Simulation summary

When the reaction Si-O + NH3 → Si-NH2 + H-O of one molecule with one Si-O bond in amorphous SiO2 (densified) (at one 1.62 Å bond picked as typical, with the attacked Si bonded to 4 O, and the leaving O to 2 Si at an angle of 125° to the bond) is calculated with rev-vdW-DF2 on r2SCAN+rVV10 geometries (remark: not checked against measurements; the glass is a bond-switching model; other bonds change too), the energy of the molecule beside the bond before it reacts (relative to the free gas and the empty glass) is 1.01 eV.
When the reaction Si-O + H2 → Si-H + H-O of one molecule with one Si-O bond in amorphous phase of Hf2Si2O5N2 (at one 1.63 Å bond picked for a low product, with the attacked Si bonded to 1 O and 3 N, and the leaving O to 1 Si and 2 Hf at angles of 123° and 126° to the bond) is calculated with r2SCAN+rVV10 (remark: not checked against measurements; a learned potential made the glass; the search is unsure in glasses with a metal), the energy of the molecule beside the bond before it reacts (relative to the free gas and the empty glass) is -0.23 eV.
We ran PBE0-D3(BJ) on r2SCAN+rVV10 geometries on the reaction Si-CH3 + CH3OH → Si-OCH3 + CH4 of one molecule with one Si-CH3 bond in low-k organosilicate glass (SiCOH) with a 1:3 CH3:Si ratio (Si30C10O55H30 supercell) (at one 1.83 Å bond picked for a low product, with the attacked Si bonded to 3 O and 1 C, and the leaving C to 3 H and 1 Si at angles of 110°, 111° and 112° to the bond) (remark: not checked against measurements; the glass is a bond-switching model) and found that its energy of the molecule beside the bond before it reacts (relative to the free gas and the empty glass) is -0.41 eV.
When the reaction Si-O + H2 → Si-H + H-O of one molecule with one Si-O bond in amorphous phase of Si4O5N2 (at one 1.69 Å bond picked for a low transition state, with the attacked Si bonded to 3 N and 1 O, and the leaving O to 2 Si at an angle of 94° to the bond) is calculated with r2SCAN on r2SCAN+rVV10 geometries (remark: not checked against measurements; a learned potential made the glass), the energy of the molecule beside the bond before it reacts (relative to the free gas and the empty glass) is 0.04 eV.
We ran PBE0-D3(BJ) on r2SCAN+rVV10 geometries on the reaction Si-O + HBr → Si-Br + H-O of one molecule with one Si-O bond in FSG (SiOF) with 7 at.% F (modeled as Si36F8O68) (at one 1.62 Å bond picked as typical, with the attacked Si bonded to 4 O, and the leaving O to 2 Si at an angle of 142° to the bond) (remark: not checked against measurements; the glass is a bond-switching model) and found that its energy of the molecule beside the bond before it reacts (relative to the free gas and the empty glass) is -0.44 eV.
We ran PBE0-D3(BJ) on r2SCAN+rVV10 geometries on the reaction Si-Si + HBr → Si-Br + H-Si of one molecule with one Si-Si bond in a-SiO_x with x = 1.75 (simulation cell: Si40O70) (at one 2.35 Å bond picked as typical, with the attacked Si bonded to 3 O and 1 Si, and the leaving Si to 3 O and 1 Si at angles of 106°, 109° and 117° to the bond) (remark: not checked against measurements; the glass is a bond-switching model) and found that its energy of the molecule beside the bond before it reacts (relative to the free gas and the empty glass) is -0.17 eV.
We ran rev-vdW-DF2 on r2SCAN+rVV10 geometries on the reaction Te-O + H2O → Te-OH + H-O of one molecule with one Te-O bond in amorphous phase of TeO2 (at one 2.02 Å bond picked as typical, with the attacked Te bonded to 4 O, and the leaving O to 2 Te at an angle of 119° to the bond) (remark: not checked against measurements; a learned potential made the glass) and found that its energy of the molecule beside the bond before it reacts (relative to the free gas and the empty glass) is 0.33 eV.
When the reaction Hf-O + H2S → Hf-SH + H-O of one molecule with one Hf-O bond in amorphous phase of HfO2 (at one 2.01 Å bond picked as typical, with the attacked Hf bonded to 5 O, and the leaving O to 3 Hf at angles of 104° and 137° to the bond) is calculated with r2SCAN+rVV10 (remark: not checked against measurements; a learned potential made the glass; other bonds change too; the search is unsure in glasses with a metal), the energy of the molecule beside the bond before it reacts (relative to the free gas and the empty glass) is 4.65 eV.
We ran rev-vdW-DF2 on r2SCAN+rVV10 geometries on the reaction Si-O + H2S → Si-SH + H-O of one molecule with one Si-O bond in amorphous organosilica (SiCOH) with a quarter of its siloxane linkages replaced by Si-CH2-Si (represented by Si32C16O48H32) (at one 1.63 Å bond picked as typical, with the attacked Si bonded to 4 O, and the leaving O to 2 Si at an angle of 144° to the bond) (remark: not checked against measurements; the glass is a bond-switching model) and found that its energy of the molecule beside the bond before it reacts (relative to the free gas and the empty glass) is -0.49 eV.
We ran rev-vdW-DF2 on r2SCAN+rVV10 geometries on the reaction Si-O + CH3OH → Si-OCH3 + H-O of one molecule with one Si-O bond in amorphous HfSiO4 (at one 1.62 Å bond picked as typical, with the attacked Si bonded to 4 O, and the leaving O to 2 Si at an angle of 133° to the bond) (remark: not checked against measurements; a learned potential made the glass; the search is unsure in glasses with a metal) and found that its energy of the molecule beside the bond before it reacts (relative to the free gas and the empty glass) is 1.24 eV.
We ran r2SCAN on r2SCAN+rVV10 geometries on the reaction Ge-O + CH3OH → Ge-OCH3 + H-O of one molecule with one Ge-O bond in amorphous phase of GeO2 (at one 1.75 Å bond picked for a low transition state, with the attacked Ge bonded to 4 O, and the leaving O to 2 Ge at an angle of 113° to the bond) (remark: not checked against measurements; a learned potential made the glass) and found that its energy of the molecule beside the bond before it reacts (relative to the free gas and the empty glass) is -0.48 eV.
We ran rev-vdW-DF2 on r2SCAN+rVV10 geometries on the reaction Si-O + CH3OH → Si-OCH3 + H-O of one molecule with one Si-O bond in Si22C22O33H66 model of organosilicate glass (SiCOH) with a methyl-to-silicon ratio of 1 (at one 1.62 Å bond picked as typical, with the attacked Si bonded to 3 O and 1 C, and the leaving O to 2 Si at an angle of 132° to the bond) (remark: not checked against measurements; the glass is a bond-switching model) and found that its energy of the molecule beside the bond before it reacts (relative to the free gas and the empty glass) is -0.51 eV.
When the reaction Se-Se + H2S → Se-SH + H-Se of one molecule with one Se-Se bond in amorphous phase of GeSe2 (at one 2.36 Å bond picked as typical, with the attacked Se bonded to 1 Ge and 1 Se, and the leaving Se to 1 Se and 1 Ge at an angle of 101° to the bond) is calculated with rev-vdW-DF2 on r2SCAN+rVV10 geometries (remark: not checked against measurements; a learned potential made the glass), the energy of the molecule beside the bond before it reacts (relative to the free gas and the empty glass) is -0.34 eV.
When the reaction Ge-Ge + HF → Ge-F + H-Ge of one molecule with one Ge-Ge bond in amorphous phase of GeSe (at one 2.55 Å bond picked as typical, with the attacked Ge bonded to 2 Se and 2 Ge, and the leaving Ge to 3 Se and 1 Ge at angles of 105°, 115° and 132° to the bond) is calculated with rev-vdW-DF2 on r2SCAN+rVV10 geometries (remark: not checked against measurements; a learned potential made the glass), the energy of the molecule beside the bond before it reacts (relative to the free gas and the empty glass) is 0.37 eV.
When the reaction Si-O + NH3 → Si-NH2 + H-O of one molecule with one Si-O bond in amorphous La2Si2O7 (at one 1.63 Å bond picked for a low transition state, with the attacked Si bonded to 4 O, and the leaving O to 1 Si and 2 La at angles of 100° and 130° to the bond) is calculated with r2SCAN+rVV10 (remark: not checked against measurements; a learned potential made the glass; other bonds change too; the search is unsure in glasses with a metal; includes a lasting rearrangement of the glass), the energy of the molecule beside the bond before it reacts (relative to the free gas and the empty glass) is -0.53 eV.
We ran rev-vdW-DF2 on r2SCAN+rVV10 geometries on the reaction Si-O + NH3 → Si-NH2 + H-O of one molecule with one Si-O bond in amorphous phase of CaMgSi2O6 (at one 1.68 Å bond picked as typical, with the attacked Si bonded to 4 O, and the leaving O to 2 Si and 1 Mg at angles of 96° and 126° to the bond) (remark: not checked against measurements; a learned potential made the glass; other bonds change too; the search is unsure in glasses with a metal; includes a lasting rearrangement of the glass) and found that its energy of the molecule beside the bond before it reacts (relative to the free gas and the empty glass) is 1.24 eV.